Computed values

HSE predicts that Lu₂Si₂Se₇ (C2/m) (remark: doubtful: it includes the strain energy of another functional's geometry) has a formation energy of -1.00 eV/atom.